First-principles data

H2 on clean GaN(10-10), coverage 1.01 per nm², intact by r2SCAN+rVV10 (remark: at best metastable, as a reacted form is lower in r2SCAN+rVV10) → deformation energy of the surface 0.01 eV, deformation energy of the adsorbate 0.01 eV, interaction energy of the deformed adsorbate and surface -0.20 eV, nonlocal dispersion term of the adsorption energy -0.05 eV, zero-point energy change on adsorption 0.10 eV, highest harmonic wavenumber of the adsorbate 4131 cm-1
Mo(CO)6 on chlorinated m-HfO2(-111) with 2.3 on-top and 6.9 bridge-bonded Cl per nm², coverage 0.76 per nm², intact by r2SCAN+rVV10 → deformation energy of the surface 0.00 eV, deformation energy of the adsorbate 0.01 eV, interaction energy of the deformed adsorbate and surface -0.49 eV, nonlocal dispersion term of the adsorption energy -0.36 eV